Computed values

compound  symmetry  functional  result
vanadium molybdenum oxide (V2MoO8)  P21/m  r2SCAN+U  net magnetization 0.00 μB per atom
(001) intermetallic Mg2CoGa2 surface  I4/mmm  DFT-r2SCAN  workfunction 3.35 eV
chromium niobium molybdenum oxide (CrNb2Mo2O14)  Cm  DFT-HSE06  calculated minimum direct band gap 3.09 eV; calculated SOC-corrected band gap 2.83 eV
Sr2Sc7Hf2In3C3O2  P4mm  DFT-r2SCAN  max. atomic moment 0.06 Bohr magnetons; magnetisation μ_0M 0.00 T; abs(P(E_F)) 12 %; energy by which FM order is favored over the best competing order 8 meV per magnetic atom